Computed values

At the TASK level, C interstitial near the nitrided SiO2/4H-SiC interface on the polar faces (5.6 Å into the amorphous SiO2 from interface 2, the C face, (000-1), of 4H-SiC against nitrided SiO2, bonded to 2 O + 1 Si at charge +2, bonded to 1 O + 2 Si at charge -2) (remark: one site in one model; includes a wider rearrangement of the stack; its rebonding leaves an atom further out short of a bond; involves a charge that breaks a bond of the interface's own; the defect moves or rebonds away from this site; not converged with the cell's size; the same calculation in HSE06 missed its lab check) shows a thermodynamic transition level ε(0/-1) relative to the 4H-SiC valence band maximum of 1.21 eV. At the PW6B95-D3(BJ)//ωB97X-D3(BJ) level, the gas-phase conversion of NbCl2F3 to NbCl3F2 via protonolysis by HCl with release of HF (remark: the same calculation in ωB97M-V missed its lab check on activation energies) shows a 298 K activation enthalpy for the singlet channel measured from the separated-reactant asymptote of 24.7 kJ mol⁻¹. At the r²SCAN level, an O atom (bonded to 4 In; 2.45 Å from the defect) at interstitial H (charge -1; as H on metal; nearest metals Zn at 1.7 Å, In at 1.9 Å, In at 2.3 Å, In at 3.1 Å and In at 3.4 Å) in amorphous ternary oxide containing indium and zinc in a mole ratio of 5 to 1 (remark: not checked against measurements; a learned potential made the glass; usually not the lowest form at this charge; without the cell's charged background, about 0.2 eV higher per unit of positive charge; with the core hole its sign may differ) shows an initial-state contribution to the O 1s binding energy shift from the average over O atoms in the defect-free film of -0.33 eV and an initial-state contribution to the O 1s binding energy shift, referenced to the same atom with no defect present of -0.15 eV. At the r2SCAN with a full core hole level, an O atom (of a hydroxyl; neighbours Zn at 2.11 Å (which has 5 O), Zn at 2.13 Å (4 O), In at 2.32 Å (5 O); H at 0.989 Å; 0.99 Å from the defect) at interstitial H (charge +1; as a hydroxyl; nearest metals Zn at 2.4 Å, Zn at 2.5 Å, Zn at 2.6 Å, In at 2.7 Å and Zn at 3.0 Å) in amorphous ternary oxide containing indium and zinc in a mole ratio of 1 to 2 (remark: such values missed their lab check; a learned potential made the glass) shows an O K-edge XAS onset shift vs. the same atom in the defect-free structure of 1.72 eV and an O K-edge absorption centroid shift relative to the same atom without the defect of 1.00 eV. According to HSE06-D3(BJ)//r2SCAN+rVV10, the reaction O-BMe2* + NH3 → O-BMe(NH2)* + CH4 (co-reactant's ligand exchange; following O-H* + BMe3 → O-BMe2* + CH4; the grafted B is bonded to one O of the surface) on α-cristobalite SiO2(101) surface with 4.9 single silanol groups/nm² (1.63 nm² surface cell) (remark: r2SCAN+rVV10 missed its lab check on barriers) has a transition-state energy above the adsorbed reactants of 1.65 eV, a TS energy relative to isolated reactants of 0.62 eV and a reverse barrier from the adsorbed products of 2.11 eV. At the PBE0-D3(BJ)//ωB97X-D3(BJ) level, the gas-phase dissociative electron attachment e⁻ + Se(tBu)2 → Se(tBu)⁻ + tBu (remark: not checked against measurements) shows a 0 K thermochemical limit for the reaction of 0.42 eV. According to r2SCAN on r2SCAN+rVV10 geometries, an O atom (in C2H7OSn; bonded to H and Sn, and to Zn of the surface; donating an H bond to O) of the adsorbed product of the step O-SnMe3* + H2O → O-SnMe2(OH)* + CH4 (earlier: SnMe4 binds at O-H and loses Me as CH4) on hydroxylated wurtzite ZnO(0001) with a bridging OH density of 5.6 × 10¹⁴ cm⁻² (surface concentration Γ = 0.92 nm⁻²) (remark: the slab has an unscreened polarization field; the product may have lower forms) has an O Bader charge (ground state) of -1.32 e, an O Bader charge (core-hole state, incl. hole charge) of -0.82 e and a core-hole-induced increase in the adsorbate's Bader electron count (overestimates CT) of 0.27. At the r2SCAN+rVV10 with HSE06 band edges level, Rh at the Ge position in triclinic ordered GeSe0.75S0.25 (P-1, no. 2) (at the 2i position of the ordered alloy, a site surrounded by 1 S and 2 Se atoms at 2.53 Å on average) (remark: less sure for a partly filled d or f shell; a charge may not be stable) shows an ε(−2/−3) − Ev of 1.16 eV and an Ec − ε(−2/−3) of 0.29 eV. According to rev-vdW-DF2, O incorporated interstitially just under the mixed Si–Ti termination of TiSi(210) (axes b < c < a, the most weakly bound atom of an adsorbed layer of 10.3 O atoms/nm² (10 per cell), with the others left on the surface, most stable site 2.15 to 4.3 Å deep) has a lowest of three vibrational eigenfrequencies with only the O atom free to move of 294 cm^-1, a second lowest of the three O normal-mode frequencies in a rigid host of 360 cm^-1 and an O vibrational frequency (highest of three modes, frozen lattice) of 518 cm^-1. According to r2SCAN+rVV10, polar orthorhombic (Pca21) Hf0.5Zr0.5O2 with K on 6.25% of the cation sites and compensating vacancies on 4.69% of the O sites (zero external stress, random alloy modelled by one Hf15Zr15K2O61 SQS) (remark: a more distorted form of the stress-free polar phase is lower) has a crystal density of 7.810 g/cm³ and an effective polar phonon wavenumber of 303 cm^-1. According to r²SCAN, a Zn atom (bonded to 4 O; 2.30 Å from the defect) at interstitial H (charge +1; as a hydroxyl; nearest metals Zn at 2.3 Å, Zn at 2.5 Å, Ga at 2.7 Å, Ga at 3.0 Å and In at 3.0 Å) in InGaZnO4 (amorphous, quench rate = 270 K/ps) (remark: such values missed their lab check; a learned potential made the glass) has a ⁶⁷Zn NQCC (C_Q) of 26.3 MHz and a quadrupole asymmetry parameter η of 0.21. According to r2SCAN on HSE06 geometries, antisite N on the B sublattice in zinc-blende BN (charge -1, spin 1/2, about Cs symmetry, nucleus: B with 4 N at 1.55 to 1.61 Å, 3.11 Å from the atom with the most spin, mean of 2 alike) has a nuclear quadrupole coupling constant of ¹¹B of 0.53 MHz and a spin-up minus spin-down electron count in the atom's Voronoi cell of 0.004 electrons.